An O vacancy complexed with N replacing O in cassiterite (tin dioxide) (charge +2, spin 1/2, about C2v symmetry, nucleus: Sn with 5 O at 2.03 to 2.06 Å and 1 N at 2.25 Å, 2.25 Å from the atom with the most spin) was studied in HSE06 (remark: the isotropic part lacks core polarization), where its smallest-magnitude principal value of the ¹¹⁹Sn hyperfine tensor equals 143 MHz, its intermediate-magnitude principal value of the ¹¹⁹Sn hyperfine tensor equals 143 MHz and its tin-119 hyperfine tensor eigenvalue with the largest absolute value equals 162 MHz.